Formula  Symmetry  Case  Functional  Remark  Ballistic conductance ratio G/G_clean (same crystallographic direction)
TiSi₂ (titanium disilicide)  Fddd  freestanding 1.24 nm thick membrane with (111) surface orientation, made, with a the shortest axis and c the longest, 20 atomic layers, both faces Si-terminated and cut 0.28 Å above the next Si layer, with 4.4 O atoms/nm² adsorbed in an ordered layer on the top face, 300 K, current along [10-1]  RPBE on rescaled r2SCAN geometries  not checked against measurements; partly reconstructed from the ideal cut; for the clean film: partly reconstructed from the ideal cut  0.939
TaN (tantalum mononitride)  P6̄m2  freestanding 1.3 nm thick membrane with (0001) surface orientation, made, 9 atomic layers, both faces Ta-terminated, with 6.7 F atoms/nm² adsorbed in an ordered layer on the top face, 300 K, current along [11-20]  PBEsol on rescaled r2SCAN geometries  not checked against measurements; a slightly lower magnetic state may exist; for the clean film: functionals differ widely on its moments  0.616
TaAs (tantalum arsenide)  I4₁md  freestanding 1.17 nm thick membrane with (001) surface orientation, made, 8 atomic layers, unlike faces with the top one Ta-terminated, with 8.4 F atoms/nm² adsorbed in an ordered layer on the top face, 300 K, current along the more conductive in-plane <100> axis  r²SCAN  not checked against measurements; for the clean film: a lower magnetic state may have been missed; for the clean film: magnetic here, unlike the bulk, perhaps spuriously  1.46